Q: What does derived from AMSET without the carriers' screening of phonons (r²SCAN's bands fitted to HSE06's, with spin-orbit coupling), and from the phonons' Boltzmann equation (r²SCAN) give for Bi3Mo2SbO12 in P1?
A: The peak n-type ZT at 900 K with the lattice thermal conductivity scaled from 300 K is 0.171.

Q: What does r²SCAN+rVV10 give for Rb2PtSb in Cmcm?
A: The formation energy from the elements is -0.4 eV per atom.

Task: estimate the DD-r²SCANH with spin-orbit coupling result for KZn4Sb3O12 in R3.
Answer: offset of the lowest direct gap above the band gap computed with DD-r²SCANH 0.18 eV

Q: What does DFT (r2SCAN) give for Al4GeO8 in C2/m?
A: The lattice thermal conductivity along the a axis at room temperature from the Boltzmann transport equation with r2SCAN is 16.32 W/(m K), the r2SCAN lattice thermal conductivity κL in the b direction at room temperature from the phonon Boltzmann equation is 41.28 W/(m K), the c-axis κ_lat at room temperature from first-principles Boltzmann transport (r²SCAN) is 20.19 W/(m K), the Λ50 at room temperature (phonon BTE, r2SCAN) is 50.8 nm, the mean κ_lat at room temperature with no phonon–isotope scattering (r2SCAN phonon BTE) is 27.30 W/(m K) and the 4ph scattering rate Γ_4ph normalised by the total rate for heat-carrying modes at room temperature (BTE with r2SCAN force constants) is 2.7 %.

Task: estimate the DFT (r2SCAN) result for PdPt4 in Immm.
Answer: volume per atom 15 Å³/atom

Task: estimate the DFT (r2SCAN) result for a Ti4Al(012) slab in Imma.
Answer: surface energy σ 1.9 J m-2

Task: estimate the DFT (r2SCAN) result for the (311) surface of KSmB12 in Fm-3m.
Answer: surface energy σ 2.4 J m-2

Q: What does r²SCAN, of the electrons alone, at long wavelengths give for K3SbS4 in I-43m?
A: The birefringence Δn is 0.000 and the refr. index is 1.949.

Q: What does DFT (r2SCAN) give for ZrFe6Ge4 in R-3m?
A: The formation energy from the elements is -0.2 eV per atom.

Q: What does Boltzmann equation in r²SCAN+rVV10 give for Li2SnS3 in C2/c?
A: The mean relative phonon linewidth at room temperature (BTE, r2SCAN) is 8.11 %.

Q: What does DFT (r2SCAN) give for CeZr7O16 in P-4m2?
A: The volume per atom is 12 Å³/atom.

Q: What does DFT (r2SCAN) give for Hf2Ga3 in Fdd2?
A: The density ρ is 10.85 g/cm^3, the decomposition energy (negative if stable) is -18 meV per atom, the atomisation energy per atom is 4.84 eV per atom and the electronic density of states at the Fermi level N(EF) is 0.42 per eV per atom.

Task: estimate the Boltzmann equation in the hybrid HSE06, with La's mass set to 88.9 result for LaMoO3 in Pnma (temperature: 300, mass of: La, mass: 88.9) (remark: without scattering by spins).
Answer: κph,b (300 K, HSE06 BTE, modified mass for one atomic species) 4.96 W/(m K) and lattice thermal conductivity along the c axis at room temperature (BTE, HSE06) with the atomic mass of one element altered 5.78 W/(m K)

Q: What does DFT (r2SCAN) give for wolframite-type InTaO4?
A: The ε∞ (r2SCAN) is 4.50.

Q: What does DFT (r2SCAN) give for Zr4CuP in P4/mcc?
A: The modulus of rigidity is 51 GPa and the elastic modulus (E) is 135 GPa.

Q: What does r²SCAN+rVV10 give for a Ga2SbP(102) slab in I-42d?
A: The surface energy σ is 0.8 J m-2.

Task: estimate the DFT (r2SCAN) result for Ti3Sn7O20 in Cmmm.
Answer: modulus of rigidity 104 GPa and elastic modulus (E) 268 GPa

Task: estimate the DFT (r2SCAN) result for Er4GeS2 in Cmcm.
Answer: modulus of rigidity 46 GPa and elastic modulus (E) 118 GPa

Task: estimate the r²SCAN+U result for Sr2VO(PO4)2 in Cc.
Answer: B0 106 GPa

Task: estimate the DFT (r2SCAN) result for pyrite-type RuS2 in Pa-3.
Answer: ε∞ (r2SCAN) 14.44

Q: What does AMSET without the carriers' screening of phonons (r²SCAN's bands fitted to HSE06's, with spin-orbit coupling) give for Cu2ZnGeTeS3 in Cm?
A: The AMSET-calculated electron mobility μe at room temperature is 621 cm²/(V s), the maximum n-type power factor at room temperature (AMSET) is 7.4 μW/(cm K²), the Seebeck coefficient calculated with AMSET at room temperature and an electron concentration of 10¹⁹ cm⁻³ is -133 uV/K, the peak n-type ZT at room temperature with an assumed lattice thermal conductivity is 0.17, the electron mobility μe at room temperature along the second-highest-mobility axis (AMSET) is 617 cm²/(V s) and the polar optical phonon scattering rate of electrons in the pure crystal at room temperature is 13.1 per ps.

Task: estimate the DFT (r2SCAN) result for Li2MnSnSe4 in Pc.
Answer: modulus of rigidity 13 GPa and elastic modulus (E) 36 GPa

Q: What does DFT (r2SCAN) give for the (110) surface of BaPtGaSn2 in I4mm?
A: The surface energy σ is 0.9 J m-2.

Q: What does r²SCAN+rVV10 give for a Tl6WO12(01-12) slab in R-3?
A: The surface energy σ is 0.9 J m-2.

Task: estimate the r²SCAN+rVV10 result for Cu2GaAlS4 in I-4.
Answer: B0 91 GPa

Task: estimate the DFT (r2SCAN) result for a LaNb2Ge2(103) slab in I4/mmm.
Answer: work function Φ 3.4 eV

Q: What does DFT (r2SCAN) give for the (114) surface of MnMoN2 in Pbcm?
A: The surface energy σ is 2.3 J m-2.

Task: estimate the hybrid DFT (HSE06) result for Sn3Te4 in R-3m.
Answer: volume per atom 32 Å³/atom

Task: estimate the r²SCAN+rVV10 result for La3YS6 in R-3.
Answer: modulus of rigidity 19 GPa and elastic modulus (E) 51 GPa

Task: estimate the DFT (r2SCAN) result for Hf5Si4 in P41212.
Answer: average interband ε2 from 800 to 2500 nm 31.5, average 700–1350 nm optical absorption per particle volume for a small spherical nanoparticle in water 5.8 μm² per μm³ and average 400–700 nm optical absorption per particle volume for a small spherical nanoparticle in water 13.2 μm² per μm³

Task: estimate the DFT (r2SCAN) result for a Ba2Cu3Sn5(021) slab in Ibam.
Answer: work function Φ 3.6 eV

Task: estimate the DFT (r2SCAN) result for Li2MnCrO4 in C2/m.
Answer: density ρ 4.29 g/cm^3, decomposition energy (negative if stable) 31 meV per atom and atomisation energy per atom 4.94 eV per atom